{"compound": "Ir(111)-(2×2) with 0.25 ML of O in fcc sites", "system": "surface Ir atom (bonded to 9 Ir, and to Br of the adsorbate; 1.2 Å below the adsorbate-free surface's top heavy atom) beside intact adsorbed Br2, surface coverage 0.98 nm⁻²", "method": "PBEsol ΔSCF on r²SCAN+rVV10 geometries", "remark": "at best metastable, as a reacted form is lower", "BE(Ir 4f7/2) relative to the Fermi edge with single-line experimental calibration [eV]": 60.49, "ΔEB(Ir 4f7/2) relative to the substrate line [eV]": -0.31}